First-principles data

At the r²SCAN level, Mn4Ni5Sb4 (P-4m2) shows a maximum local moment m_max of 3.94 Bohr magnetons, a magnetization of 0.94 T, an abs(P(EF)) of 8 % and an energy gain of the FM state over the most stable alternative spin configuration of 72 meV per magnetic atom.